Computed values

| formula | space group | system | functional | remark | electron affinity [eV] |
|---|---|---|---|---|---|
| (110)-oriented InBi3Te6 surface | Cmc21, #36 | t_film = 9.6 Å | PBEsol+D3(BJ) | - | 4.56 |
| (001)-oriented Ge5Si surface | P21, #4 | H-capped slab of thickness 11.8 Å | DFT (PBEsol) | - | 3.90 |
| (100)-oriented ordered HgS0.4Se0.4Te0.2 surface | I-4m2, #119 | t_film = 6.5 Å | DFT (PBEsol) | - | 4.61 |
| MgCd2ZnS4 | R3m | (11-20) surface, 4.0 Å film | DFT (PBEsol) | - | 3.79 |
| (010)-oriented Ga4NP2As surface | Cm, #8 | t_film = 7.4 Å | hybrid DFT (HSE06) | - | 3.60 |
| ordered MoS0.5Se0.5Te | - | sheet | r2SCAN+D3(BJ) | doubtful | 3.95 |
| ordered Hf0.75Ti0.25Se2 | R-3m, #166 | sheet, 1 monolayer | HSE06+D3 | - | 5.04 |
| UB2O6 (uranyl metaborate) | C2/c, #15 | sheet, 1 monolayer | HSE06+D3(BJ) | - | 4.31 |
| (010)-oriented ordered In0.2Ga0.8P0.2As0.8 surface | Imm2, #44 | t_film = 8.1 Å | hybrid DFT (HSE06) | - | 3.74 |
| (11-20)-oriented SnCd2S2Se surface | P3m1, #156 | t_film = 7.9 Å | DFT (r2SCAN) | - | 3.84 |
| (10-10)-oriented Co2CdF6 surface | P-31m, #162 | t_film = 4.5 Å | r2SCAN+rVV10 | - | 3.92 |
| Pb2CdSnSe4 | R3m | (11-20) surface, 8.4 Å film | SG4 | - | 3.54 |
| (010)-oriented ordered Sc0.5Ga0.5N surface | Cm, #8 | t_film = 5.1 Å | HISS | - | 2.25 |
| Cd3Hg2SeTe4 | R3m | (11-20) surface, 6.8 Å film | r2SCAN+D3(BJ)-ATM | - | 3.87 |
| (100)-oriented Zr2HfCa3N6 surface | C2/m, #12 | t_film = 21.1 Å | r2SCAN+rVV10 | - | 2.65 |
| (010)-oriented CuScBaTe3 surface | P21/m, #11 | t_film = 8.5 Å | AM05 | - | 3.20 |
| (11-20)-oriented ordered In0.5Al0.5As0.5Sb0.5 surface | R3m, #160 | t_film = 6.5 Å | DFT (r2SCAN) | - | 4.62 |
| In2SeS | Pmn21 | (100) surface, 10.1 Å film | HISS+SOC | - | 4.11 |
| Sn2HfS3Se3 | - | sheet | DFT (PBEsol) | - | 5.53 |
| (010)-oriented PbClBr surface | Pnma, #62 | t_film = 9.1 Å | DFT (r2SCAN) | - | 3.49 |
| SrN (strontium mononitride) | C2/m, #12 | (001)-oriented surface, t_film = 6.6 Å | HISS | doubtful | 1.36 |
| (110)-oriented ordered InP0.5Sb0.5 surface | I-42d, #122 | t_film = 6.6 Å | rMS-RPBEl | - | 4.31 |
| (110)-oriented ordered InTe0.5S0.5 surface | Pmn21, #31 | t_film = 9.4 Å | DFT (r2SCAN) | - | 3.98 |
| MnMg2Cl6 | - | neutral V_Cl center (next to 1 Mg and 2 Mn) in a sheet, 27-atom host supercell | hybrid DFT (HSE06) | - | 3.14 |
| Mg3Bi2 (magnesium bismuthide) | - | (0001) film, roughly 14 Å in thickness, outermost Bi sites occupied by Sb | DFT (PBEsol) | - | 4.91 |
| (11-20)-oriented PbCoO6At surface | P312, #149 | t_film = 5.2 Å | DFT (PBEsol) | - | 5.40 |
| (110)-oriented NiRuTi2Sb2 surface | I-42d, #122 | t_film = 8.5 Å | r2SCAN+rVV10 | - | 4.14 |
| (100)-oriented ordered Mg0.4Zn0.6Te surface | I-4m2, #119 | t_film = 4.4 Å | DFT (PBEsol) | - | 3.21 |
| Ga4NP2Sb | P3m1 | (11-20) surface, 9.5 Å film | SOGGA | - | 3.91 |
| AuPS2 | Pm | sheet, 2 layers | HSEsol | doubtful | 3.75 |
| (010)-oriented InBi2S4Cl surface | C2/m, #12 | t_film = 3.9 Å | hybrid DFT (HSE06) | - | 3.79 |
| (100)-oriented CdLiCsTe2 surface | I-4m2, #119 | t_film = 6.9 Å | DFT (PBEsol) | - | 2.98 |